First-principles data

Li3MgNCl2 in No. 160 | DFT (r2SCAN) | magnetization M 0.0 μ_B/atom
RbAgCrO4 in No. 63 | r2SCAN+rVV10 | magnetization M 0.0 μ_B/atom
B2 rhodium aluminide | DFT (r2SCAN) | magnetization M 0.0 μ_B/atom
Sr2BiNbO6 in No. 146 | DFT (r2SCAN) | magnetization M 0.0 μ_B/atom
NaIn(CO3)2 in No. 61 | hybrid DFT (HSE06) | magnetization M 0.0 μ_B/atom
LiSnP in No. 186 | LAK | magnetization M 0.0 μ_B/atom
ZnFe7O8 in No. 2 | r2SCAN+U | magnetization M 0.2 μ_B/atom
CsLa3O5 in No. 160 | DFT (r2SCAN) | magnetization M 0.0 μ_B/atom
RbHf2AsS3 in Pm | DFT-PBE | magnetization M 0.0 μ_B/atom
Th2Se5 in No. 60 | DFT (r2SCAN) | magnetization M 0.0 μ_B/atom
Ca3Rh2Ge3 in No. 63 | DFT-PBEsol | magnetization M 0.0 μ_B/atom
cubic antiperovskite Ca3SnO | DFT (r2SCAN) | magnetization M 0.0 μ_B/atom
rock-salt zirconium monoarsenide | r2SCAN+rVV10 | magnetization M 0.0 μ_B/atom
Fe3Sn2Sb in P6/mmm | DFT (r2SCAN) (remark: the magnetic order is undecided) | magnetization M 1.3 μ_B/atom
BaSrHf2O6 in No. 44 | DFT (r2SCAN) | magnetization M 0.0 μ_B/atom
SrLaCu2O6 in No. 225 | DFT (r2SCAN) | magnetization M 0.0 μ_B/atom